DFT results

HSE06 gives Cd5Zn(SH)S5Cl [Pmn21] a computed Eg (direct) of 2.47 eV and a computed electronic band gap Eg with SOC included of 2.46 eV.